First-principles data

Crystal	System	Method	Remark	Result
decomposition of surface-bound Si2H6 to surface-bound SiH3SiH2 and H on Mo(110) with 10.7 coadsorbed Si atoms per nm²	1.12 nm² of surface per periodic cell	harmonic transition-state theory on optB88-vdW//rev-vdW-DF2	the same calculation in rev-vdW-DF2 missed its lab check on clean surfaces' barriers	log₁₀ of the forward rate constant k_f (s⁻¹) at 200 °C 9.9; log₁₀ of the forward rate constant k_f (s⁻¹) at 300 °C 10.2; log₁₀ of the forward rate constant k_f (s⁻¹) at 400 °C 10.5; log10 of the reverse rate constant in s⁻¹ at 300 °C, per site at unit coverages 2.1; log10 of the reactive sticking probability at 300 °C -1.1
BHF* → BF* + H* on Ir(111)	-	harmonic transition-state theory on r²SCAN+rVV10//rev-vdW-DF2	the same calculation in rev-vdW-DF2 missed its lab check on barriers; the saddle is mainly another motion than the bond's breaking	log₁₀ of the forward rate constant k_f (s⁻¹) at 200 °C 11.7; log₁₀ of the forward rate constant k_f (s⁻¹) at 300 °C 11.8; log₁₀ of the forward rate constant k_f (s⁻¹) at 400 °C 11.9; log10 of the reverse rate constant in s⁻¹ at 300 °C, per site at unit coverages -1.7
reaction (Cp)* → CHCHCHCHCH* on Rh(111) precovered with 9.9 O per nm²	1.01 nm² of surface per periodic cell	harmonic transition-state theory on r²SCAN+rVV10//rev-vdW-DF2	the same calculation in rev-vdW-DF2 missed its lab check on clean surfaces' barriers; the layer rearranges into a higher form than its reference, and a lower one may exist; the search may have missed a lower arrangement of the layer; the slab's lower magnetic state isn't used	log₁₀ of the forward rate constant k_f (s⁻¹) at 200 °C -6.4; log₁₀ of the forward rate constant k_f (s⁻¹) at 300 °C -3.0; log₁₀ of the forward rate constant k_f (s⁻¹) at 400 °C -0.6; 300 °C reverse rate constant, log10(k/s⁻¹) 9.8
reaction RuO(dmbd)* → RuO* + dmbd* on Ru(10-15)	dmbd: 2,3-dimethylbutadiene	harmonic transition-state theory on optB88-vdW//rev-vdW-DF2	the same calculation in rev-vdW-DF2 missed its lab check on barriers	log₁₀ of the forward rate constant k_f (s⁻¹) at 200 °C 10.4; log₁₀ of the forward rate constant k_f (s⁻¹) at 300 °C 10.9; log₁₀ of the forward rate constant k_f (s⁻¹) at 400 °C 11.2; log10 of the reverse rate constant in s⁻¹ at 300 °C, per site at unit coverages 5.3